- triclinic CuFe2Ti3(PO4)6 in P1: r²SCAN+U ⟨q_Bader⟩(Cu) 1.39 e, ⟨q_Bader⟩(Fe) 1.58 e, ⟨q_Bader⟩(Ti) 2.48 e, ⟨q_Bader⟩(P) 3.90 e, ⟨q_Bader⟩(O) -1.48 e
- monoclinic CrVS4 in C2: r²SCAN+rVV10 ⟨q_Bader⟩(Cr) 1.38 e, ⟨q_Bader⟩(V) 1.63 e, ⟨q_Bader⟩(S) -0.75 e
- orthorhombic Cs2MgCrS4 in Fddd: r²SCAN+rVV10 ⟨q_Bader⟩(Cs) 0.83 e, ⟨q_Bader⟩(Mg) 1.66 e, ⟨q_Bader⟩(Cr) 1.36 e, ⟨q_Bader⟩(S) -1.17 e
- tetragonal Zr2NbBi in P4/mmm: r2SCAN meta-GGA ⟨q_Bader⟩(Zr) 0.86 e, ⟨q_Bader⟩(Nb) -0.50 e, ⟨q_Bader⟩(Bi) -1.22 e
- tetragonal RhSn2 in I4/mcm: r2SCAN meta-GGA ⟨q_Bader⟩(Rh) -0.79 e, ⟨q_Bader⟩(Sn) 0.40 e
- rhombohedral Y4Sc3 in R-3: r2SCAN meta-GGA ⟨q_Bader⟩(Y) 0.53 e, ⟨q_Bader⟩(Sc) -0.70 e
- cubic MnCoRuSb in F-43m: r2SCAN meta-GGA ⟨q_Bader⟩(Mn) 0.70 e, ⟨q_Bader⟩(Co) -0.08 e, ⟨q_Bader⟩(Ru) -0.80 e, ⟨q_Bader⟩(Sb) 0.18 e
- Ba5Ag2Sn in I4/mcm: r2SCAN meta-GGA ⟨q_Bader⟩(Ba) 0.99 e, ⟨q_Bader⟩(Ag) -1.32 e, ⟨q_Bader⟩(Sn) -2.24 e
- Cs2LiCmI6 in Fm-3m: r²SCAN+rVV10 ⟨q_Bader⟩(Cs) 0.86 e, ⟨q_Bader⟩(Li) 0.91 e, average Bader charge of Cm 1.78 e, ⟨q_Bader⟩(I) -0.73 e
- D019 WCo3 in P63/mmc: r2SCAN meta-GGA ⟨q_Bader⟩(W) 0.71 e, ⟨q_Bader⟩(Co) -0.24 e
- monoclinic Gd2ZnO4 in C2/m: r2SCAN meta-GGA ⟨q_Bader⟩(Gd) 2.13 e, ⟨q_Bader⟩(Zn) 1.21 e, ⟨q_Bader⟩(O) -1.37 e
- tetragonal HfNbAl2 in P4/mmm: r2SCAN meta-GGA ⟨q_Bader⟩(Hf) 0.89 e, ⟨q_Bader⟩(Nb) -0.17 e, ⟨q_Bader⟩(Al) -0.36 e
- orthorhombic FrRb4Br5 in Immm: r²SCAN+rVV10 ⟨q_Bader⟩(Fr) 0.83 e, ⟨q_Bader⟩(Rb) 0.84 e, ⟨q_Bader⟩(Br) -0.84 e
- tetragonal GaZrSe in I4/mmm: r2SCAN meta-GGA ⟨q_Bader⟩(Ga) -0.55 e, ⟨q_Bader⟩(Zr) 1.66 e, ⟨q_Bader⟩(Se) -1.11 e
- tetragonal CsTl(SeH)2 in I4/m: r²SCAN+rVV10 ⟨q_Bader⟩(Cs) 0.78 e, ⟨q_Bader⟩(Tl) 0.54 e, ⟨q_Bader⟩(H) -0.11 e, ⟨q_Bader⟩(Se) -0.55 e
- hexagonal CaYPt in P-62m: r2SCAN meta-GGA ⟨q_Bader⟩(Ca) 1.32 e, ⟨q_Bader⟩(Y) 1.43 e, ⟨q_Bader⟩(Pt) -2.75 e
- rhombohedral Sc4CoRu2In in R-3m: r2SCAN meta-GGA ⟨q_Bader⟩(Sc) 1.47 e, ⟨q_Bader⟩(Co) -1.14 e, ⟨q_Bader⟩(Ru) -1.91 e, ⟨q_Bader⟩(In) -0.94 e
- Cu(IO3)2 in P21/m: r²SCAN+rVV10 ⟨q_Bader⟩(Cu) 1.31 e, ⟨q_Bader⟩(I) 2.70 e, ⟨q_Bader⟩(O) -1.12 e
- Tl5AcS4 in C2/m: r²SCAN+rVV10 ⟨q_Bader⟩(Tl) 0.51 e, ⟨q_Bader⟩(Ac) 2.04 e, ⟨q_Bader⟩(S) -1.15 e
- Rb2SbBrCl6 in P-1: r²SCAN+rVV10 ⟨q_Bader⟩(Rb) 0.88 e, ⟨q_Bader⟩(Sb) 2.29 e, ⟨q_Bader⟩(Br) -0.70 e, ⟨q_Bader⟩(Cl) -0.56 e
- tetragonal TiTaPd6 in P4/mmm: r2SCAN meta-GGA ⟨q_Bader⟩(Ti) 1.51 e, ⟨q_Bader⟩(Ta) 1.58 e, ⟨q_Bader⟩(Pd) -0.51 e
- orthorhombic Mo2Ni3Pt3 in Immm: r2SCAN meta-GGA ⟨q_Bader⟩(Mo) 0.72 e, ⟨q_Bader⟩(Ni) 0.18 e, ⟨q_Bader⟩(Pt) -0.66 e
- cubic GeV4S8: r2SCAN meta-GGA ⟨q_Bader⟩(Ge) 1.36 e, ⟨q_Bader⟩(V) 1.48 e, ⟨q_Bader⟩(S) -0.91 e
- V6SnSb in Pm-3: r2SCAN meta-GGA ⟨q_Bader⟩(V) 0.43 e, ⟨q_Bader⟩(Sn) -1.21 e, ⟨q_Bader⟩(Sb) -1.36 e
- Y2Pt3CuSn4 in P-4m2: r2SCAN meta-GGA ⟨q_Bader⟩(Y) 1.79 e, ⟨q_Bader⟩(Pt) -1.55 e, ⟨q_Bader⟩(Cu) -0.24 e, ⟨q_Bader⟩(Sn) 0.33 e
- CaTiIr2Si in I-4m2: r2SCAN meta-GGA ⟨q_Bader⟩(Ca) 1.41 e, ⟨q_Bader⟩(Ti) 1.47 e, ⟨q_Bader⟩(Ir) -1.78 e, ⟨q_Bader⟩(Si) 0.70 e
- monoclinic CsAgBi2O4 in C2/m: r²SCAN+rVV10 ⟨q_Bader⟩(Cs) 0.83 e, ⟨q_Bader⟩(Ag) 0.43 e, ⟨q_Bader⟩(Bi) 1.80 e, ⟨q_Bader⟩(O) -1.22 e
- orthorhombic SrCrSn2F8 in Pmmm: r²SCAN+U ⟨q_Bader⟩(Sr) 1.73 e, ⟨q_Bader⟩(Cr) 1.62 e, ⟨q_Bader⟩(Sn) 1.66 e, ⟨q_Bader⟩(F) -0.83 e
- cubic Er5Mg24 in I-43m: r2SCAN meta-GGA ⟨q_Bader⟩(Er) 0.82 e
- orthorhombic V12NiSi3 in Pmmm: r2SCAN meta-GGA ⟨q_Bader⟩(V) 0.50 e, ⟨q_Bader⟩(Ni) -1.48 e, ⟨q_Bader⟩(Si) -1.49 e
- LaRh2As2 in P4/nmm: r2SCAN meta-GGA ⟨q_Bader⟩(La) 1.60 e, ⟨q_Bader⟩(Rh) -0.48 e, ⟨q_Bader⟩(As) -0.32 e
- Gd2Co17 in R-3m: r2SCAN meta-GGA ⟨q_Bader⟩(Gd) 1.51 e, ⟨q_Bader⟩(Co) -0.18 e